[PBE+D3(BJ)] ZrSSe in P3m1, trigonal, uniaxial strain ∥ [112̄0]: +2.4%: volume = 23.4 Å³ per atom